DFT results

1. Si, indium at a substitutional site complexed with sulfur at a substitutional site (InSi–SSi), charge 0, spin 1/2, about C3v symmetry, nucleus: In with 3 Si at 2.52 Å and 1 S at 2.69 Å, part of the defect, 3.99 Å from the atom with the most spin: HSE06 (remark: probably depends on the cell's size; the isotropic part lacks core polarization) isotropic ¹¹⁵In hyperfine coupling a 14.1 MHz, axial ¹¹⁵In hyperfine coupling b (A∥ = a + 2b) 5.62 MHz
2. O monovacancy close to the am-SiO2/beta-Ga2O3(010) heterointerface, site with 4 Ga nearest neighbours, 2.4 Å into β-Ga2O3 from interface 1: r²SCAN (remark: one site in one model; shallow levels aren't counted) stable charge with the Fermi level at the VBM of β-Ga2O3 2 e, stable charge with the Fermi level at the CBM of β-Ga2O3 0.00 e
3. (100) surface of TiN, initially bare, where 1.4 N per nm² are each replaced by 3 F, recoil ejection of TiF2 from the surface, TiF2 kicked as a unit along the outward surface normal, shared ligands included, bound by 4 Ti-N and 4 F-Ti bonds, Ti 1.79 Å below the topmost atom, 0.71 nm² supercell, T = 0 K: r²SCAN (remark: not checked against measurements) frozen-atom removal energy (to take neutral TiF2 far away with every atom frozen) 9.13 eV
4. substitutional Co on the Mo site next to Se vacancy in freestanding 2H-MoSe2 monolayer: rev-vdW-DF2 (remark: not checked against measurements) binding energy (positive if they attract) (between neutral defects) 1.52 eV
5. RuCl2(CO)3 adsorbed on Ru(0001) already carrying 15.7 Zn adatoms per square nanometre, 1.59 nm² surface supercell: rev-vdW-DF2 (remark: it may split as it lands) shortest bond from adsorbate Ru to surface Zn 2.75 Å, shortest bond from adsorbate Cl to surface Zn 2.39 Å, longest Ru-C bond length within the adsorbate 1.95 Å, longest C-O bond length within the adsorbate 1.16 Å, Ru-Cl bond length within the adsorbate 2.49 Å
6. non-crystalline In-Ga oxide of metal composition In:Ga = 1:2, O atom (bonded to 2 In and 2 Ga; 2.85 Å from the defect) at interstitial H (charge -1; as H on metal; nearest metals Ga at 1.7 Å, Ga at 1.9 Å, In at 3.3 Å, Ga at 3.4 Å and Ga at 3.4 Å): LAK on r2SCAN geometries (remark: such values missed their lab check; a learned potential made the glass; usually not the lowest form at this charge) quadrupole coupling C_Q of ¹⁷O -2.97 MHz
7. a rearranged form of bare C54-TiSi2(001), after adsorbing 5.1 S per nm², 1.57 nm² cell: rev-vdW-DF2//r2SCAN+rVV10 (remark: a rebuilt layer, which a real surface needn't reach) work function 4.74 eV, change in work function from the unmodified surface 0.15 eV
8. the gas-phase oxidative addition IrCp + CH3OH → IrH(CH3O)Cp: r2SCAN-D4//ωB97X-D3(BJ) (remark: the same calculation in ωB97M-V missed its lab check on transition metals' reaction enthalpies; strong spin-orbit coupling is left out) reaction enthalpy at 298 K -291.3 kJ/mol